formula; space group; system; method; remark; ¹⁷O isotropic hyperfine coupling constant [MHz]; ¹⁷O anisotropic HFCC A_aniso (A∥ = A_iso + 2A_aniso) [MHz]; ¹⁷O nuclear quadrupole coupling e²Qq/h [MHz]; spin density integrated over the atom's Voronoi cell [electrons]
alpha-quartz SiO2; P3221; Zr on Si's site next to interstitial H, charge 0, spin 1/2, about C1 symmetry, nucleus: O with 2 Si at 1.61 Å, 3.72 Å from the atom with the most spin; PBEsol on HSE06 geometries; this charge is never the stable one; -32.6; -3.92; -5.39; 0.046
monoclinic HfO₂; #14; Ru replacing Hf (RuHf), charge +1, spin 3/2, about C1 symmetry, nucleus: O with 3 Hf at 2.06 to 2.12 Å, 2.76 Å from the atom with the most spin; PBEsol on HSE06 geometries; -; -2.73; -2.20; 1.45; 0.041